Computed values

CdMgRb2F6 [Fm-3m], Cu atom occupying a Cd lattice site (Cu_Cd), sublattice concentration 1/4 | r²SCAN | substitution energy E_sub: 2.25 eV
W3Ta2S9Se [R3m], neutral S monovacancy (V_S) (site 7 of 9), 45-site supercell, all Δμ = 0 relative to the elemental phases | r²SCAN+rVV10 | defect formation enthalpy ΔHf: 3.13 eV
Sc2AuAg3 [P4mm], Mg substituting for Sc (next to 9 Ag and 1 Au), 1 in 8 | r²SCAN | substitution energy E_sub: 0.75 eV
radium strontium platinum oxide (Ra2SrPtO6) [Fm-3m, No. 225], Y atom occupying a Ra lattice site, substitution level 1/8 | HSE06 (remark: doubtful: the cells may be in different spin or electronic states, so their differences needn't come from the stated change) | DOS within ~0.4 eV of EF: 0.471 states/eV per atom
W3Se2Te4 [P3m1], N atom occupying a Se lattice site (N_Se) (site 2 of 2), sublattice concentration 1/8 | r²SCAN+rVV10 | a-axis length: 3.434 Å | lattice constant c: 21.50 Å | mean distance between the dopant and its 3 nearest neighbours: 2.015 Å | change in average atomic volume: -0.973 %
GaInTi2 [P4/mmm], neutral In monovacancy (V_In), 32-site supercell, all Δμ = 0 relative to the elemental phases | MACE-MPA-0 (machine-learned potential) | defect formation enthalpy ΔHf: 1.51 eV
In2Al5As7 [R3m], Pb substituting for In (site 1 of 2), 1 in 6 | LDA (remark: doubtful) | total spin magnetic moment of the cell: 0.000 μB | maximum atom-resolved spin moment: 0.000 μB
FeAc2N3 [Immm], Ru atom occupying a Fe lattice site (Ru_Fe), sublattice concentration 1/6 | HSE06 | total spin magnetic moment of the cell: 2 μB | maximum atom-resolved spin moment: 2.820 μB
MgGeO3, (110)-oriented film, ≈8 Å thick, O → Se substitution at the outermost O sites | HSE06 | ionization potential: 5.40 eV
BeCsBr3 [C2/m], Se atom occupying a Br lattice site (Se_Br) (5-fold site), sublattice concentration 1/24 | MS-B86bl | calculated maximum gap around the Fermi energy: 3.772 eV | calculated E_gap (HOMO-LUMO): 0.929 eV
Ag2MgGeSe4 [I-4], (100) facet, thickness t = 5.9 Å | HISS (remark: doubtful: it includes the strain energy of another functional's geometry) | surface energy per unit area: 0.40 J/m2
Cd3Zn3Hg4S6Te4 [Cm] | r²SCAN | mixing energy relative to Hg2Cd3S3Te2 and Hg2Zn3S3Te2 in the R3m structure: 1.384 meV/atom